Ba3CaTb8Pd4O20 (I4) | HSE06 (remark: 4f levels left out) | calculated E_g 4.1 eV
DyRu2Si2 (I4/mmm) | r2SCAN | formation energy from the elements -1.0 eV/atom
BaLa3Pr2Ni6 (P21/m) | r2SCAN (remark: 4f moments left out) | magnetic moment per atom 0.0 μB/atom
GaInP2 on +0.9%-strained Ga2PAs (cation first) | VASP (LAK) (remark: positive if it keeps its carrier in the second material) | valence band edge offset 0.172 eV | CBO -0.0369 eV